Task: estimate the r²SCAN+rVV10 result for the lanthanum rhodium telluride La5RhTe4 (#139).
Answer: electrons per atom (filled shells, La 5d) 2.1, band centre from the Fermi level (filled shells, La 5d) -2.77 eV, electrons per atom (filled shells, La 4f) 0.2, band centre from the Fermi level (filled shells, La 4f) -2.28 eV, electrons per atom (filled shells, Rh 4d) 8.3 and band centre from the Fermi level (filled shells, Rh 4d) -2.59 eV

Task: estimate the r²SCAN+rVV10 result for HoDyNBr3 (#12).
Answer: electrons per atom (filled shells, Dy 5d) 1.5, band centre from the valence band top (filled shells, Dy 5d) -2.32 eV, electrons per atom (filled shells, Ho 5d) 1.6, band centre from the valence band top (filled shells, Ho 5d) -2.41 eV, electrons per atom (filled shells, N 2p) 4.1 and band centre from the valence band top (filled shells, N 2p) -1.08 eV

Task: estimate the DFT-r2SCAN result for ordered SrNi2Sb1.5As0.5 (#115).
Answer: electrons per atom (filled shells, As 4s) 1.8, band centre from the Fermi level (filled shells, As 4s) -11.23 eV, electrons per atom (filled shells, As 4p) 3.9 and band centre from the Fermi level (filled shells, As 4p) -3.71 eV

Q: What does r²SCAN+rVV10 give for C16H15FN2Pd (#15)?
A: The electrons per atom (filled shells, C 2p) is 2.9, the band centre from the valence band top (filled shells, C 2p) is -5.20 eV, the electrons per atom (filled shells, F 2p) is 5.7 and the band centre from the valence band top (filled shells, F 2p) is -2.34 eV.

Task: estimate the DFT-r2SCAN result for Ba11In6O3 (I4/mcm).
Answer: electrons per atom (filled shells, O 2p) 5.3 and band centre from the Fermi level (filled shells, O 2p) -3.54 eV

Q: What does DFT-r2SCAN give for the europium aluminum germanide EuAl2Ge (#62)?
A: The electrons per atom (filled shells, Ge 4s) is 1.2, the band centre from the Fermi level (filled shells, Ge 4s) is -9.16 eV, the electrons per atom (filled shells, Ge 4p) is 2.9 and the band centre from the Fermi level (filled shells, Ge 4p) is -3.28 eV.

Q: What does r²SCAN+rVV10 give for Na2CeGeSe4 (P2/m)?
A: The electrons per atom (filled shells, Se 4p) is 4.6 and the band centre from the valence band top (filled shells, Se 4p) is -2.10 eV.

Task: estimate the DFT-r2SCAN result for Rb3NpO4(OH)2·3H2O (#15).
Answer: electrons per atom (filled shells, Rb 4p) 6.0, band centre from the valence band top (filled shells, Rb 4p) -9.05 eV, electrons per atom (filled shells, Np 6d) 1.8, band centre from the valence band top (filled shells, Np 6d) -2.90 eV, electrons per atom (filled shells, Np 5f) 3.6 and band centre from the valence band top (filled shells, Np 5f) -1.52 eV

Task: estimate the DFT-r2SCAN result for the Ir-Co-Ga compound Ir2CoGa (#225).
Answer: electrons per atom (filled shells, Ir 5d) 8.1, band centre from the Fermi level (filled shells, Ir 5d) -3.05 eV, electrons per atom (filled shells, Co 3d) 7.6, band centre from the Fermi level (filled shells, Co 3d) -2.31 eV, electrons per atom (filled shells, Ga 4s) 1.2 and band centre from the Fermi level (filled shells, Ga 4s) -7.80 eV

Q: What does DFT-r2SCAN give for the scandium niobium carbide ScNb5C5 (#12)?
A: The electrons per atom (filled shells, Sc 3d) is 1.9, the electrons per atom (filled shells, Nb 4d) is 3.9, the electrons per atom (filled shells, C 2p) is 3.2 and the band centre from the Fermi level (filled shells, C 2p) is -3.85 eV.

Q: What does DFT-r2SCAN give for the strontium gallium germanide Sr3Ga2Ge4 (#12)?
A: The electrons per atom (filled shells, Ge 4p) is 3.3 and the band centre from the Fermi level (filled shells, Ge 4p) is -2.56 eV.

Q: What does DFT-r2SCAN give for CrN (P63/mmc)?
A: The electrons per atom (filled shells, Cr 3d) is 4.4, the band centre from the Fermi level (filled shells, Cr 3d) is -3.43 eV, the electrons per atom (filled shells, N 2p) is 4.2 and the band centre from the Fermi level (filled shells, N 2p) is -5.27 eV.

Q: What does DFT-r2SCAN give for the zirconium chromium silicide ZrCrSi2 (#71)?
A: The electrons per atom (filled shells, Zr 4d) is 3.2, the band centre from the Fermi level (filled shells, Zr 4d) is -2.68 eV, the electrons per atom (filled shells, Cr 3d) is 5.3, the band centre from the Fermi level (filled shells, Cr 3d) is -2.15 eV, the electrons per atom (filled shells, Si 3p) is 2.8 and the band centre from the Fermi level (filled shells, Si 3p) is -3.62 eV.

Q: What does DFT-r2SCAN give for the Ni-Ru-Ir compound NiRu4Ir7 (#2)?
A: The electrons per atom (filled shells, Ni 3d) is 8.8, the band centre from the Fermi level (filled shells, Ni 3d) is -2.04 eV, the electrons per atom (filled shells, Ru 4d) is 7.2, the band centre from the Fermi level (filled shells, Ru 4d) is -3.33 eV, the electrons per atom (filled shells, Ir 5d) is 7.8 and the band centre from the Fermi level (filled shells, Ir 5d) is -3.90 eV.

Task: estimate the DFT-r2SCAN result for the dysprosium manganese boride DyMnB4 (#55).
Answer: electrons per atom (filled shells, Dy 5d) 2.1, band centre from the Fermi level (filled shells, Dy 5d) -4.19 eV, electrons per atom (filled shells, Mn 3d) 5.6, band centre from the Fermi level (filled shells, Mn 3d) -2.72 eV, electrons per atom (filled shells, B 2p) 2.5 and band centre from the Fermi level (filled shells, B 2p) -4.54 eV

Q: What does r²SCAN+rVV10 give for NOCl (#14)?
A: The electrons per atom (filled shells, N 2p) is 2.5, the band centre from the valence band top (filled shells, N 2p) is -7.64 eV, the electrons per atom (filled shells, Cl 3p) is 5.4, the band centre from the valence band top (filled shells, Cl 3p) is -0.87 eV, the electrons per atom (filled shells, O 2p) is 3.7 and the band centre from the valence band top (filled shells, O 2p) is -8.08 eV.

Q: What does DFT-r2SCAN give for MgLaNaPoO6 (#11)?
A: The electrons per atom (filled shells, La 5d) is 1.1, the band centre from the valence band top (filled shells, La 5d) is -2.23 eV, the electrons per atom (filled shells, La 4f) is 0.2, the band centre from the valence band top (filled shells, La 4f) is -1.40 eV, the electrons per atom (filled shells, Po 6p) is 1.3 and the band centre from the valence band top (filled shells, Po 6p) is -4.54 eV.

Task: estimate the DFT-r2SCAN result for the Ni-Au-Zn compound Ni4AuZn3 (#51).
Answer: electrons per atom (filled shells, Ni 3d) 9.0, band centre from the Fermi level (filled shells, Ni 3d) -1.51 eV, electrons per atom (filled shells, Au 5d) 9.7, band centre from the Fermi level (filled shells, Au 5d) -5.20 eV, electrons per atom (filled shells, Zn 3d) 10 and band centre from the Fermi level (filled shells, Zn 3d) -7.37 eV

Q: What does DFT-r2SCAN give for the La-Mg-Rh-Au compound La2Mg4RhAu (#38)?
A: The electrons per atom (filled shells, La 5d) is 2.7, the band centre from the Fermi level (filled shells, La 5d) is -1.77 eV, the electrons per atom (filled shells, La 4f) is 0.2, the band centre from the Fermi level (filled shells, La 4f) is -1.46 eV, the electrons per atom (filled shells, Rh 4d) is 8.7 and the band centre from the Fermi level (filled shells, Rh 4d) is -2.28 eV.

Task: estimate the r²SCAN+rVV10 result for C16H30Si2 (P-1).
Answer: electrons per atom (filled shells, Si 3p) 1.9, electrons per atom (filled shells, C 2p) 3.4, band centre from the valence band top (filled shells, C 2p) -4.58 eV, electrons per atom (filled shells, H 1s) 0.6 and band centre from the valence band top (filled shells, H 1s) -4.75 eV

Task: estimate the DFT-r2SCAN result for the Ba-Mg-Au-Ga compound BaMg2AuGa (#107).
Answer: electrons per atom (filled shells, Ga 4p) 3.5 and band centre from the Fermi level (filled shells, Ga 4p) -1.47 eV

Task: estimate the DFT-r2SCAN result for PtInF6 (P-1).
Answer: electrons per atom (filled shells, F 2p) 5.5 and band centre from the valence band top (filled shells, F 2p) -4.43 eV

Q: What does DFT-r2SCAN give for the niobium chromium gallium carbide NbCr3Ga2C2 (#156)?
A: The electrons per atom (filled shells, Ga 4p) is 2.2, the band centre from the Fermi level (filled shells, Ga 4p) is -3.22 eV, the electrons per atom (filled shells, C 2p) is 3.3 and the band centre from the Fermi level (filled shells, C 2p) is -4.55 eV.

Q: What does r²SCAN+rVV10 give for C10H8N6O4Tl2 (#14)?
A: The electrons per atom (filled shells, O 2p) is 4.5, the band centre from the valence band top (filled shells, O 2p) is -3.72 eV, the electrons per atom (filled shells, N 2p) is 3.1, the band centre from the valence band top (filled shells, N 2p) is -4.53 eV, the electrons per atom (filled shells, H 1s) is 0.7 and the band centre from the valence band top (filled shells, H 1s) is -5.63 eV.